{"compound": "single Zn adatom on a 1-ML pseudomorphic Zn film on Cu(111)", "method": "RPBE", "remark": "not checked against measurements; the added element's arrangement is assumed", "activation energy for adatom hopping along the easiest direction [eV]": 0.002}
{"compound": "Gd+Nb co-substituted ZrO₂ with the tetragonal P42/nmc structure (cation-site fractions: 6.25% Gd, 6.25% Nb)", "system": "stress-free, one quasi-random Zr28Gd2Nb2O64 cell", "method": "HSE", "remark": "not checked against measurements", "one third of the trace of the optical dielectric tensor": 4.74}
{"compound": "bare NiSi(010), in the setting Pnma, whose b is the shortest axis", "system": "C atom (in C2H5; bonded to 3 H and C; one of 2 alike) of reacted GaEt3 (split into C2H5Ga (on Ni) and 2 × C2H5 (on Si)), coverage 0.89 per nm²", "method": "PBEsol ΔSCF on r²SCAN+rVV10 geometries", "remark": "not checked against measurements; the thin slab distorts; the surface is metastable, as it has a lower form; other products may be lower", "C 1s binding energy shift relative to C bonded to 3 H and C in gas-phase triethylgallium, after adding the work function of the adsorbate-free surface [eV]": -1.23}
{"compound": "amorphous In-Ga-Zn oxide (In:Ga:Zn = 2:1:3)", "system": "Zn atom (bonded to 5 O; 3.73 Å from the defect) at an O vacancy holding one H (charge -1; as H on metal; the missing O was bonded to 1 In, 2 Ga and 1 Zn; nearest metals Ga at 1.3 Å, In at 1.7 Å, Zn at 2.7 Å, Ga at 3.1 Å and Zn at 3.3 Å)", "method": "LAK on r²SCAN geometries", "remark": "such values missed their lab check; a learned potential made the glass; metals trap two of the electrons, and in HSE06 such forms are almost never as stable as charge +1", "⁶⁷Zn NQCC (C_Q) [MHz]": 15.3}